DFT results

* SnPtTe2S2 (space group P-1): DFT (LDA) ΔE_mix vs. C2/m SnPtTe4 and C2/m SnPtS4 41.57 meV atom⁻¹